First-principles data

According to r2SCAN meta-GGA, Ba₄YMg₅ (P4/mmm, #123) has a formation enthalpy of -0.04 eV atom⁻¹.